Calculated properties

Rh deposition on an Rh(111) substrate by thermal ALD with sequential exposures to Rh(CH2CHCH2)(CO)2 and then (CH3)2NNH2, doses: 10 Pa for 2 s then 100 Pa for 10 s, with 5 s purges by a mean-field microkinetic model on r²SCAN+rVV10//rev-vdW-DF2 (worse than guessing on published processes) (remark: this model missed its lab check; the model has no sink for the precursor's carbon, so any that stays limits growth; the slab's lower magnetic state isn't used; unlimited, CVD-like growth from an endless supply of gas, with solid C favoured) → net Rh GPC at 300 °C 8.1 atoms/nm², net Rh GPC at 400 °C 220 atoms/nm²